| formula | space group | theory | excess enthalpy over a mechanical mixture of R3 Au<sub>6</sub>CdZrSe<sub>6</sub> and R3 Au<sub>6</sub>CdZrS<sub>6</sub> [meV/atom] |
|---|---|---|---|
| triclinic Au<sub>6</sub>CdS<sub>2</sub>Se<sub>4</sub>Zr | P1 | DFT (PBEsol) | 8.021 |